First-principles data

monoclinic ZrGeSi2O8 (C2); PW91 (remark: doubtful); direction-averaged hole mass m_h (harmonic mean) 3.229 mₑ
monoclinic HfPtS4 (P2/m), -2.4% isotropic strain within the (100) plane; r²SCAN+rVV10; direction-averaged hole mass m_h (harmonic mean) 0.643 mₑ; strain energy 12.67 meV per atom; mean in-plane stress σ_∥ (positive = tensile) -4.103 GPa
tetragonal Pb2ZrSnO6 (P4mm); DFT-LDA; direction-averaged hole mass m_h (harmonic mean) 0.626 mₑ
Ag5PS4Cl2 (Amm2), +2% uniaxial strain along [001]; PBE+D3; direction-averaged hole mass m_h (harmonic mean) 1.440 mₑ
monoclinic ordered In0.4Ga0.6P0.4As0.6 (Cm); DFT (PBE); direction-averaged hole mass m_h (harmonic mean) 0.101 mₑ
rhombohedral PbBi2TiO6 (R3), -1% isotropic strain within the (0001) plane; DFT (PBEsol); direction-averaged hole mass m_h (harmonic mean) 1.051 mₑ; strain energy 1.655 meV per atom; mean in-plane stress σ_∥ (positive = tensile) -1.686 GPa
hexagonal MgY2Te4 (P-6m2), +2% isotropic strain within the (0001) plane; r2SCAN meta-GGA; direction-averaged hole mass m_h (harmonic mean) 0.794 mₑ; strain energy 5.895 meV per atom; mean in-plane stress σ_∥ (positive = tensile) 1.152 GPa
tetragonal LaOI (P4/nmm); DFT (PBEsol); direction-averaged hole mass m_h (harmonic mean) 0.654 mₑ